Computed values

InSb3S6 (P2_1/m, #11) was studied in r²SCAN and r²SCAN+rVV10, where its highest infrared-active longitudinal optical mode frequency equals 340 cm⁻¹. Within r²SCAN+U and HSE06, Ca4MnO5 (I4/m) is found to have a highest infrared-active longitudinal optical mode frequency of 581 cm⁻¹.